Computed values

formula  case  functional  remark  reaction threshold energy from thermochemistry at 0 K [eV]
the gas-phase dissociative ionization e⁻ + AlMe(OAc) → Al(OAc) + CH3⁺ + 2 e⁻  -  CCSD(T)//ωB97X-D3(BJ)  not checked against measurements  11.64
Cl⁺ fragment ion production via e⁻ + NCl$_{2}$ → NCl + Cl⁺ + 2e⁻ in the gas phase  -  r2SCAN-D4//ωB97X-D3(BJ)  not checked against measurements  15.01
gas-phase dissociative electron attachment e⁻ + Ru(allyl)Cl(CO)2 → Ru(allyl)(CO)2⁻ + Cl  -  r2SCAN-D4//ωB97X-D3(BJ)  not checked against measurements  1.38
reaction W(PH$_{3}$)(g) + e⁻ → W(g) + PH$_{3}$⁺(g) + 2e⁻  -  ωB97M-V//ωB97X-D3(BJ)  not checked against measurements; includes a large, rough spin-orbit shift; a ground state's spin is unsure; the neutral has a lower form  10.82
gas-phase dissociative electron attachment e⁻ + iPrOH → OiPr + H⁻  parent molecule: isopropanol  PBE0-D3(BJ)//ωB97X-D3(BJ)  not checked against measurements  3.68
the gas-phase dissociative ionization e⁻ + RhCp(CO)(PMe3) → Rh(CO)(PMe3) + Cp⁺ + 2 e⁻  -  B2GP-PLYP-D3(BJ)//ωB97X-D3(BJ)  not checked against measurements  12.27
the gas-phase dissociative ionization e⁻ + MgHCl → MgH⁺ + Cl + 2 e⁻  -  r2SCAN-D4//ωB97X-D3(BJ)  not checked against measurements  11.91
gas-phase dissociative electron attachment e⁻ + C5Me5 → C9H12⁻ (SMILES CC1=C(C)C(C)=C(C)[C]1) + CH3  parent molecule: pentamethylcyclopentadienyl radical  PBE0-D3(BJ)//ωB97X-D3(BJ)  not checked against measurements  3.17
the gas-phase dissociative ionization e⁻ + InH(OMe)2 → InH(OMe) + OCH3⁺ (rearranged) + 2 e⁻  -  PBE0-D3(BJ)//ωB97X-D3(BJ)  not checked against measurements  10.25
gas-phase dissociative electron attachment e⁻ + GaMeCl2 → GaCl2⁻ + CH3  -  PBE0-D3(BJ)//ωB97X-D3(BJ)  not checked against measurements  0.14
reaction CoO(OH)$_{2}$(g) + e⁻ → Co(OH)$_{2}$⁺(g) + O(g) + 2e⁻  -  ωB97M-V//ωB97X-D3(BJ)  not checked against measurements; unsure, as CCSD(T) disagrees  11.42
Cl⁺ fragment ion production via e⁻ + GeCl$_{3}$ → GeCl$_{2}$ + Cl⁺ + 2e⁻ in the gas phase  -  B2GP-PLYP-D3(BJ)//ωB97X-D3(BJ)  not checked against measurements  14.80
gas-phase DEA reaction IrH(PF$_{3}$)$_{3}$ + e⁻ → Ir(PF$_{3}$)$_{3}$⁻ + H  -  PBE0-D3(BJ)//ωB97X-D3(BJ)  not checked against measurements  0.17
reaction CHF$_{2}$CN(g) + e⁻ → CF$_{2}$CN⁺(g) + H(g) + 2e⁻  parent molecule: difluoroacetonitrile  CCSD(T)//ωB97X-D3(BJ)  -  13.62
gas-phase dissociative electron attachment e⁻ + GaHMeCl → GaMeCl + H⁻  -  CCSD(T)//ωB97X-D3(BJ)  not checked against measurements  2.64
EI fragmentation Sn(GeH$_{3}$)Cl$_{3}$ + e⁻ → [GeH$_{3}$]⁺ + SnCl$_{3}$ + 2e⁻ (gas phase)  -  B2GP-PLYP-D3(BJ)//ωB97X-D3(BJ)  not checked against measurements  10.64
reaction CoOCl(g) + e⁻ → CoO⁺(g) + Cl(g) + 2e⁻  -  B2GP-PLYP-D3(BJ)//ωB97X-D3(BJ)  not checked against measurements  12.79
electron-impact ion-pair formation from gas-phase P(OH)$_{3}$ yielding P(OH)$_{2}$⁺ and OH⁻  -  r2SCAN-D4//ωB97X-D3(BJ)  not checked against measurements  9.96
the gas-phase dissociative electron attachment e⁻ + BCl(AsH3) → B(AsH3) + Cl⁻  -  ωB97M-V//ωB97X-D3(BJ)  not checked against measurements; the neutral has a lower form  1.59
gas-phase ion-pair formation e⁻ + MoCp(OH)2 → Mo(OH)2⁺ + Cp⁻ + e⁻  -  PBE0-D3(BJ)//ωB97X-D3(BJ)  not checked against measurements; a ground state's spin is unsure  8.72
the gas-phase dissociative ionization e⁻ + LaI3 → LaI2 + I⁺ + 2 e⁻  -  B2GP-PLYP-D3(BJ)//ωB97X-D3(BJ)  not checked against measurements; includes a large, rough spin-orbit shift  14.12
gas-phase dissociative ionization e⁻ + AlBr3(thf) → AlBr3 + THF⁺ + 2 e⁻  thf: tetrahydrofuran  ωB97M-V//ωB97X-D3(BJ)  not checked against measurements  10.80
the gas-phase dissociative ionization e⁻ + B(OH) → B⁺ + OH + 2 e⁻  -  r2SCAN-D4//ωB97X-D3(BJ)  not checked against measurements  15.40
the gas-phase dissociative electron attachment e⁻ + CHF2OCH3 → CHF2OCH2⁻ + H  parent molecule: difluoromethyl methyl ether  PBE0-D3(BJ)//ωB97X-D3(BJ)  not checked against measurements  3.47